Computed values

## HgAl5 (space group No. 10)
PBE results
average nearest-neighbor distance at the 12-coordinate Hg site: 2.988 Å